When Zr(NMe2)4 adsorbed on a free monolayer of WSe2 (undissociated, 0.66 molecules/nm²) is calculated with r²SCAN+rVV10, the smallest interatomic distance between non-bonded adsorbate Zr and surface Se atoms is 4.26 Å and the largest change in Zr-N bond length on adsorption is 0.016 Å.